Simulation summary

PBEsol at r2SCAN's lattice run on InP, Cd–N defect pair (CdIn–NP), charge state -1, C_3v symmetry finished: mean bond length d_N–In from the defect N to its 3 nearest In atoms (64-atom host supercell, 1×1×1 k-mesh) = 2.209 Å